Computed values

Within rev-vdW-DF2, the (0 0 1) face of cubic PtSbSe in P2$_{1}$3 (9.5 Å film) is found to have a density of states within about 0.2 eV of the Fermi level of 0.357 states/eV per atom.
Within GGA-PBEsol, the point defect $\mathrm{Sb_{S}}$ in tetragonal UPS in P4/nmm (12.5% Sb) is found to have a density of states within about 0.4 eV of the Fermi level of 1.663 states/eV per atom, a spin polarisation near the Fermi level of 60.23 %, a net spin moment of the cell of 14.63 μB and a largest spin moment on one atom of 1.733 μB.
Within GGA-PBEsol, the (1 0 1) face of tetragonal Ag$_{3}$Cu$_{7}$ in P4/mmm (11.2 Å film) is found to have a surface energy of 1.57 J/m2.
Within GGA-PBEsol, monoclinic ordered Ba$_{2}$NCl$_{0.5}$I$_{0.5}$ in C2/m (remark: doubtful: it relaxed to a cell whose proportions differ from the given one's by over 8%) is found to have a mean electron effective mass of 0.55 m_e.
The (110) surface of TiMnIrGe in F-43m (4.2 Å film) was studied in PET-OMat-S (machine-learned potential), where its surface energy equals 1.68 J/m2.
Within HSE06+D3, a 2D sheet of monoclinic PtSe$_{2}$Br$_{2}$ in C2/m (1 layer) is found to have a cleavage energy of 0.21 J/m2.
The (11$\bar{2}$0) face of hexagonal BaCuSi in P$\bar{6}$m2 (6.2 Å film) was studied in TM, where its calculated band gap equals 0.00 eV.
A neutral Zn-on-Hg antisite in HgZn3S3Se in R3m (32-atom cell, from the pure elements) was studied in rev-vdW-DF2 (remark: doubtful: it includes the strain energy of another functional's geometry), where its formation energy equals -1.51 eV.
Within N12-SX, a neutral Cd-on-Zn antisite (site 3 of 5) in MgCdZn5O7 in R3m (42-atom cell) is found to have a calculated widest gap near the Fermi level of 2.084 eV and a calculated gap between filled and empty levels of 2.084 eV.
Within GGA-PBEsol, the (1 0 0) face of tetragonal ScZrSi in P4/nmm (4.0 Å film) is found to have a work function of 3.21 eV.
Within BEEF-vdW, the (0 1 0) face of monoclinic Ba$_{3}$LaO$_{4}$ in C2/m (7.5 Å film) is found to have a density of states within about 0.2 eV of the Fermi level of 0.397 states/eV per atom.
Within GGA-PBEsol, the point defect $\mathrm{V_{Sc}}$ (q = 0) in trigonal MgScGa in P31m (27-atom cell, from the pure elements) is found to have a formation energy of 2.74 eV.
Within HSE06, willemite-II trisilicon tetranitride in I$\bar{4}$3d is found to have a calculated widest gap near the Fermi level of 5.581 eV and a calculated gap between filled and empty levels of 5.581 eV. Experiment gives Si3N4 (amorphous) a band gap of 5.0 eV (approximate value).
Within SevenNet-0 (machine-learned potential), tetragonal Ba$_{4}$Li$_{3}$AgCu$_{4}$As$_{8}$ in I$\bar{4}$2m is found to have a bulk modulus of 60 GPa.
The (1 0 0) face of monoclinic TlCuBiCl$_{6}$ in C2 (10.4 Å film) was studied in r²SCAN, where its surface energy equals 0.17 J/m2.
Within HSE06, CoPtNiSi3 in R3m is found to have a calculated band gap of 0.00 eV.
The (11-20) surface of Au3Ag2In in P-6m2 (4.4 Å film) was studied in HSE12s (remark: doubtful: it includes the strain energy of another functional's geometry), where its surface energy equals 0.78 J/m2.
The (1 0 0) face of tetragonal InPO$_{4}$ (indium orthophosphate) in I$\bar{4}$ (5.2 Å film) was studied in HSE06, where its calculated smallest direct gap equals 4.898 eV.
Within r2SCAN+SOC, Si substituting for Sb in Sc2Ti2BiSb in I4mm (1 in 5) is found to have a density of states within about 0.4 eV of the Fermi level of 1.063 states/eV per atom.
Within GGA-PBEsol, the (010) surface of lithium azide (LiN3) in C2/m (9.9 Å film) is found to have an ionization energy of 5.90 eV.
orthorhombic Y$_{4}$IrSe$_{3}$ in Cmmm was studied in r²SCAN, where its density of states within about 0.4 eV of the Fermi level equals 0.591 states/eV per atom.
The point defect $\mathrm{Nb_{V}}$ (q = 0) in orthorhombic Ta$_{2}$NbVN$_{4}$ in Pmm2 (32-atom cell) was studied in GGA-PBEsol, where its density of states within about 0.4 eV of the Fermi level equals 0.140 states/eV per atom.
The (0 1 0) face of orthorhombic BaMgF$_{4}$ (barium magnesium tetrafluoride) in Cmcm (7.2 Å film) was studied in HSE06, where its ionization energy equals 9.69 eV.
Within r2SCAN+rVV10, the point defect $\mathrm{Au_{P}}$ in orthorhombic Ag$_{3}$PSe$_{4}$ in Pmn2$_{1}$ (1 in 4) is found to have a substitution energy of 2.03 eV.
The (1 0 1) face of tetragonal HfPt$_{2}$ in I4/mmm (12.7 Å film) was studied in HSE06 (remark: doubtful: it includes the strain energy of another functional's geometry), where its surface energy equals 1.99 J/m2.
Zr2BTe in P63/mmc was studied in r²SCAN, where its density of states within about 0.4 eV of the Fermi level equals 0.415 states/eV per atom.
Within HSE06, the (1 1 0) face of monoclinic Ba$_{2}$Sr$_{6}$Ca in C2/m (10.8 Å film) is found to have a work function of 2.34 eV.
The point defect $\mathrm{F_{S}}$ in 1T-vanadium(IV) sulfide in P$\bar{3}$m1 (12.5% F) was studied in LDA, where its density of states within about 0.4 eV of the Fermi level equals 0.598 states/eV per atom, its spin polarisation near the Fermi level equals -1.45 %, its net spin moment of the cell equals 3.063 μB and its largest spin moment on one atom equals 1.139 μB.
Within r²SCAN, the (110) surface of Sc8RuCu2 in C2/m (4.5 Å film) is found to have a surface energy of 1.40 J/m2.
Within MS2, the point defect $\mathrm{V_{Ge}}$ (q = 0) (site 7 of 7) in orthorhombic Ge$_{7}$C in Imm2 (32-atom cell, Ge-rich) (remark: doubtful: it includes the strain energy of another functional's geometry) is found to have a formation energy of 1.20 eV.
Within r²SCAN, Ag substituting for Ir in La2Ir2Ni in C2/m (1 in 12) is found to have a substitution energy of 1.20 eV.
Within r²SCAN, a sheet of HgPH3 in P21/m (2 layers) is found to have a calculated smallest direct gap of 2.872 eV.